Simulation summary

compound, system, method, remark, result
an O vacancy with added S near the interface of amorphous Al2O3 on amorphous SiO2, 0.6 Å into the amorphous Al2O3 from interface 1, HSE06, one site in one model; the glass itself may hold the carrier; includes a wider rearrangement of the stack; its depth differs with its charge; this method missed its lab check, thermodynamic transition level ε(+3/+2) relative to the valence band maximum of amorphous Al₂O₃ 0.32 eV
W_Ga near the a-Al₂O₃/a-InGa₃Zn₂O₈ interface, "site in the amorphous InGa₃Zn₂O₈ film, 0.6 Å off interface 1, CN = 4 (O)", HSE06, one site in one model; one charge is only metastable; the glass itself may hold the carrier; includes a wider rearrangement of the stack; a lower state of another sort isn't counted; not converged with the cell's size, thermodynamic transition level ε(+3/+1) relative to the valence band maximum of amorphous Al₂O₃ 3.10 eV; (+3/+1) charge transition level below the CBM of amorphous Al₂O₃ 2.34 eV
interstitial In near the interface of amorphous Al2O3 on amorphous InGaZn4O7, "4.6 Å into the amorphous Al2O3 from interface 1, bonded to 5 O at charge +3, bonded to 1 Al + 3 O at charge +1", HSE06, one site in one model; one charge is only metastable; includes a wider rearrangement of the stack; not converged with the cell's size; this method missed its lab check, thermodynamic transition level ε(+3/+1) relative to the valence band maximum of amorphous Al₂O₃ 2.97 eV; (+3/+1) charge transition level below the CBM of amorphous Al₂O₃ 2.47 eV
missing C atom near the Al₂O₃/4H-SiC(0001) interface, "in 4H-SiC, 4.0 Å from Si-face Al₂O₃/4H-SiC(0001) interface 1, site coordinated by 4 Si", HSE06, one site in one model; this method missed its lab check, thermodynamic transition level ε(+1/0) relative to the valence band maximum of amorphous Al₂O₃ 3.11 eV; (+1/0) charge transition level below the CBM of amorphous Al₂O₃ 2.33 eV; (0/-1) charge transition level above the VBM of 4H-SiC 2.79 eV; EC − ε(0/-1) of 4H-SiC 0.35 eV; thermodynamic transition level ε(0/-1) relative to the valence band maximum of amorphous Al₂O₃ 4.32 eV; (0/-1) charge transition level below the CBM of amorphous Al₂O₃ 1.12 eV